## AlLi₂Pd₃ (No. 164)
r2SCAN results
electronic density of states at the Fermi level N(E_F): 0.16 per eV per atom

## La₂Pt₆SbSi (No. 59)
r2SCAN results
electronic density of states at the Fermi level N(E_F): 0.36 per eV per atom